[HSE06, without spin-orbit coupling] MgAl6O10 in Cm, wavelength: 193, thickness: 2000, diameter: 80, bias: 5, gap: HSE06, bands: semilocal, hole mobility: 3.9 (remark: with an input set by hand): theoretical band gap in the photodiode = 5.53 eV